## third transition state in the aqueous cleavage of the Si-Si bond of Si(OH)F-Si on an edge of a ten-atom cage cut from silicon and capped with H, as on a (100) face (a cluster model of silicon) by HF2⁻, 3 further explicit waters, etchant at 1 mol/L, associative path; at this point: H transfer
ωB97M-V/SMD//B3LYP-D4 results
IAO charge on the central Si atom: 1.65 e
charge of the departing Si atom in the intrinsic atomic orbital basis: -0.27 e